[HSE06 with spin-orbit coupling] SrSn2 (R-3m): reciprocal-space spacing of the Weyl points (WPs) closest to the Fermi level with the HSE06 hybrid functional = 0.00 Å⁻¹, log10 conduction-band electron density (cm⁻³, HSE06, T = 300 K) = 20.0
[HSE06 with spin-orbit coupling] HgSnAs2 (I-42d): reciprocal-space spacing of the Weyl points (WPs) closest to the Fermi level with the HSE06 hybrid functional = 0.00 Å⁻¹, log10 conduction-band electron density (cm⁻³, HSE06, T = 300 K) = 18.1